Calculated properties

amorphous phase of InGaZnO4 (3 K/ps quench), metal atom (of those within 4 Å) whose 1s level changes most at interstitial H (charge +1) | LAK ΔSCF on r2SCAN geometries (remark: not checked against measurements; a learned potential made the glass; without the cell's charged background, about 0.2 eV higher per unit of positive charge; most sites include a lasting rearrangement of the glass) | core-level Zn 2p binding-energy shift (relative to its element's mean in the defect-free film, mean over 6 sites where that is Zn) 0.17 eV | core-level Zn 2p binding-energy shift (relative to its element's mean in the defect-free film, lowest of 6 sites where that is Zn) -0.20 eV | core-level Zn 2p binding-energy shift (relative to its element's mean in the defect-free film, highest of 6 sites where that is Zn) 0.72 eV